6H-SiC (P63mc), started as P63mc | non-SCC DFTB (tight binding) | energy relative to the R3m phase -1.79 meV per atom